CrNi2Ag (space group #123), at 5 GPa / r2SCAN meta-GGA / N(E) within ~0.2 eV of EF: 0.823 states/eV per atom / avg. Fermi velocity vF: 3.458 10⁵ m/s